Computed values

Calculations on BaHg3Bi2 (space group P6/mmm) with r²SCAN+rVV10 yield a crystallographic density D_x of 10.42 g/cc, a ΔE vs. competing phases of 203 meV atom⁻¹, a cohesive energy (E_coh) of 1.78 eV per atom and a DOS at the Fermi level of 0.52 per eV per atom.